Calculated properties

optB88-vdW//rev-vdW-DF2 run on CH3OH* → CH2OH* + H* on Rh(111) already carrying 3.0 × 10¹⁴ CH2CHCH2/cm², 1.01 nm² surface supercell (remark: the same calculation in rev-vdW-DF2 missed its lab check on clean surfaces' barriers; any barrier to entering the layer is left out) finished: energy of the transition state relative to the gas-phase reactant = 0.27 eV
optB88-vdW//rev-vdW-DF2 run on reaction Cu(dmap)2* → Cu(CH3N(CH3)CH2CH(CH2)O)(dmap)* + H* on Al-terminated θ-CuAl2(001) precovered with 15.9 Al per nm², 1.83 nm² cell, dmap: 1-dimethylamino-2-propoxide (remark: the same calculation in rev-vdW-DF2 missed its lab check on clean surfaces' barriers; the surface itself rearranges; only an estimate, as no saddle converged) finished: energy of the transition state relative to the gas-phase reactant = -2.35 eV, energy of the transition state less that on the clean surface, both relative to the gas = 0.81 eV